{"formula": "LaO6SbSi", "sg": "P312, trigonal", "xc": "the Wannier-Mott model (on r2SCAN's masses and permittivity)", "binding energy of the exciton by the Wannier-Mott model [eV]": 0.722, "radius of the exciton by the Wannier-Mott model [Å]": 2.8}
{"formula": "CsRb3S2", "sg": "Pmc2_1, orthorhombic", "xc": "the Wannier-Mott model (on r2SCAN's masses and permittivity)", "binding energy of the exciton by the Wannier-Mott model [eV]": 0.320, "radius of the exciton by the Wannier-Mott model [Å]": 6.6}
{"formula": "InO3Sc", "sg": "R-3, rhombohedral", "xc": "the Wannier-Mott model (on r2SCAN's masses and permittivity)", "binding energy of the exciton by the Wannier-Mott model [eV]": 0.271, "radius of the exciton by the Wannier-Mott model [Å]": 6.1}
{"formula": "Ba2O6TaTl", "sg": "R-3, rhombohedral", "xc": "the Wannier-Mott model (on r2SCAN's masses and permittivity)", "binding energy of the exciton by the Wannier-Mott model [eV]": 0.192, "radius of the exciton by the Wannier-Mott model [Å]": 7.7}
{"formula": "HfO6Sr2Ti", "sg": "Fm-3m, cubic", "xc": "the Wannier-Mott model (on r2SCAN's masses and permittivity)", "binding energy of the exciton by the Wannier-Mott model [eV]": 0.261, "radius of the exciton by the Wannier-Mott model [Å]": 5.8}
{"formula": "YAlTeO6", "sg": "P312", "xc": "the Wannier-Mott model (on r2SCAN's masses and permittivity)", "binding energy of the exciton by the Wannier-Mott model [eV]": 0.522, "radius of the exciton by the Wannier-Mott model [Å]": 4.0}
{"formula": "K3Ag2Te2Cl", "sg": "R-3m", "xc": "the Wannier-Mott model (on r2SCAN's masses and permittivity)", "binding energy of the exciton by the Wannier-Mott model [eV]": 0.050, "radius of the exciton by the Wannier-Mott model [Å]": 27.9}
{"formula": "HgO2Sr", "sg": "R-3m, rhombohedral", "xc": "the Wannier-Mott model (on r2SCAN's masses and permittivity)", "binding energy of the exciton by the Wannier-Mott model [eV]": 0.587, "radius of the exciton by the Wannier-Mott model [Å]": 3.5}
{"formula": "cadmium germanium nitride", "sg": "I-42d, tetragonal", "xc": "the Wannier-Mott model (on r2SCAN's masses and permittivity)", "binding energy of the exciton by the Wannier-Mott model [eV]": 0.039, "radius of the exciton by the Wannier-Mott model [Å]": 30.4}